Calculated properties

[r2SCAN] magnesium tin oxide MgSnO3 (R32, rhombohedral), (11-20) surface plane: surface energy σ = 1.68 J m⁻²
[r2SCANh] calcium zinc tin oxide Ca23ZnSn4O32 (Cmmm, orthorhombic): mass per unit volume = 3.86 g cm⁻³, decomposition energy (negative if stable) = 27 meV atom⁻¹